Simulation summary

| formula | case | method | remark | closest Si–Si distance across the vacancy at charge +1 [Å] | Hirshfeld spin population of the most spin-polarized atom, Si, charge state +1 [μ_B] |
|---|---|---|---|---|---|
| an O vacancy near the interface of Si4O5N2 on Si(001) | 4.8 Å into the amorphous Si4O5N2 from interface 2, at a site bonded to 2 Si | DFT-HSE06 | one site in one model; the carrier is trapped on other atoms nearby; its rebonding leaves an atom further out short of a bond | 5.08 | 0.50 |